Computed values

When CaAg4Al2 (space group I4/mmm) is calculated with r2SCAN, the C<sub>abs</sub>/V of a small sphere in water (400–700 nm) is 18 μm²/μm³ and the C<sub>abs</sub>/V of a small sphere in water (700–1350 nm) is 4.5 μm²/μm³.
When Ta<sub>4</sub>W<sub>3</sub>Al (space group Pmmm, no. 47) is calculated with r2SCAN, the C<sub>abs</sub>/V of a small sphere in water (400–700 nm) is 11 μm²/μm³ and the C<sub>abs</sub>/V of a small sphere in water (700–1350 nm) is 3.5 μm²/μm³.